DFT results

Calculations on In substituting for Cd in CdF2 in P42/mnm (1 in 8) with r²SCAN yield an a of 5.115 Å, a length of lattice vector c of 3.522 Å, an average distance from the impurity site to the 6 nearest atoms of 2.127 Å and a volume change per atom of 0.666 %.